First-principles data

Compound; Space group; System; Functional; Remark; Overall energy of reaction per atom etched [eV]
HfF4 bulk; C2/c; etch reaction HfF4(s) + 2 HBr(g) → HfF2Br2(g) + 2 HF(g); r2SCAN+rVV10; -; 3.09
Cl-terminated m-HfO2(-111) (9.2 Cl nm⁻²); -; reaction Hf* + 4 Cl* + 2 CH3SH(g) → Hf vacancy + HfCl2(SCH3)2(g) + 2 HCl(g) at a top Hf atom (originally bonded to 4 O and 3 Cl), A = 1.31 nm² per surface cell; HSE06-D3(BJ)//r2SCAN+rVV10; "r2SCAN+rVV10 missed its lab check on which materials etch; includes the strain of a crowded layer; may include a rearrangement of the surface"; 3.19
β-ZrF4(100) surface; -; reaction Zr* + 4 F* + 3 Hacac(g) → Zr vacancy + ZrF(acac)3(g) + 3 HF(g) at a top Zr atom (originally bonded to 6 F), A = 1.54 nm² per surface cell; rev-vdW-DF2//r2SCAN+rVV10; r2SCAN+rVV10 missed its lab check on which materials etch; 2.66
MgF2(110); -; reaction Mg* + 2 F* + 2 SiBr4(g) → Mg vacancy + MgBr2(g) + 2 SiFBr3(g) at a top Mg atom (originally bonded to 5 F), 1.58 nm² cell; rev-vdW-DF2//r2SCAN+rVV10; r2SCAN+rVV10 missed its lab check on which materials etch; 4.03